With optB88-vdW//rev-vdW-DF2, we obtain for the loss of one H atom from adsorbed AlH2I to the Al/Rh-terminated RhAl(110) surface, leaving AlHI* and H* (remark: the same calculation in rev-vdW-DF2 missed its lab check; a bond is so stretched that an adsorbate may be little more than its pieces) an ETS − EIS, with the adsorbed reactant as initial state of 0.02 eV.

Calculations on SiCl3CH3(ads) → SiCl2CH3(ads) + Cl(ads) on HfSi(210) (Si termination, b < c < a setting) with RPBE//rev-vdW-DF2 (remark: not checked against measurements) yield a ΔE_rxn (species adsorbed separately) of -1.46 eV.